Calculated properties

We ran r2SCAN ΔSCF on r2SCAN+rVV10 geometries on a surface Zr atom (bonded to 6 O, and to F of the adsorbate; 1.6 Å below the adsorbate-free surface's top heavy atom; one of 2 alike) beside reacted ClF3 (split into ClF (on O and Zr) and 2 × F (on Zr)) on bare monoclinic ZrO2(-111) (coverage 0.75 per nm²) (remark: its lab check passed, but had no case like this; other products may be lower; less sure for a transition metal in a compound) and found that its core-level Zr 3d5/2 binding-energy shift (relative to the substrate's own line) is 0.06 eV, its initial-state part of the Zr 3d5/2 shift (relative to the substrate's own line) is -0.10 eV and its final-state (screening) part of the Zr 3d5/2 shift (relative to the substrate's own line) is 0.16 eV.